## bare (100) face of TiN, reaction [C4H9S]* + ZnEt2 → Et* + [C4H9S]ZnEt (ZnEt2 = diethylzinc) at a full inhibitor layer of butanethiol (bound by BuSH → C4H9S* + ½ H2; 5.6 per nm²), supercell area of 1.78 nm²
r2SCAN+rVV10 results
remark: not checked against measurements; from a constrained structure, not a true saddle; the products lie above the transition state; the reference layer relaxed to a lower form; the top may be a constrained point on the way into the layer
TS energy relative to separated reactants: 1.36 eV

## a-HfO<sub>2</sub> with an OH site density of 6.7 sites/nm², reaction C6H4N3* + H2O → benzotriazole + OH* at a full inhibitor layer of benzotriazole (bound by benzotriazole + OH* → C6H4N3* + H2O; 4.2 per nm²), at a gas pressure of 10 Pa, in a 1.19 nm² simulation cell
transition-state theory on HSE06-D3(BJ)//r2SCAN+rVV10 results
remark: r2SCAN+rVV10 missed its lab check on layers' densities and losses; one patch of a glass that a learned potential made
Arrhenius E<sub>a</sub> of the reaction from the adsorbed state at 250 °C: 0.18 eV
log10 of the first-order rate constant for reaction of the adsorbed species, in s⁻¹, at 250 °C: 10.7
E<sub>a</sub> for desorption of the gaseous product (Arrhenius, 250 °C): 0.95 eV
common logarithm of k<sub>des</sub> in s⁻¹ for the volatile product at 250 °C: 9.6
base-10 logarithm of the reactive sticking coefficient, 250 °C: -1.1

## W(110) surface covered by half a monolayer of oxygen on triply coordinated sites in a (2×1) pattern, MoOCl4 adsorbed, supercell area of 1.13 nm²
transition-state theory on optB88-vdW//r2SCAN+rVV10 results
remark: not checked against measurements; a structure isn't fully relaxed; includes a rearrangement of the surface
Arrhenius activation energy E<sub>a</sub>,des for desorption of the intact molecule, T = 250 °C: 2.27 eV
log10 of the rate constant for non-dissociative desorption in s⁻¹ at 150 °C: -8.5
log10 of the rate constant for non-dissociative desorption in s⁻¹ at 250 °C: -3.3
log10 of the rate constant for non-dissociative desorption in s⁻¹ at 350 °C: 0.2
log10 of the rate constant for non-dissociative desorption in s⁻¹ at 450 °C: 2.7

## a-SiO<sub>2</sub> with an OH site density of 4.1 sites/nm², reaction C2F3O2* + H2 → CF3COOH + H* at a full inhibitor layer of CF3COOH (bound by CF3COOH + OH* → C2O2F3* + H2O; 3.4 per nm²), supercell area of 1.45 nm²
r2SCAN+rVV10 results
remark: one patch of a glass that a learned potential made; the slab has a lower form
newly formed H-Si bond length in the product: 1.46 Å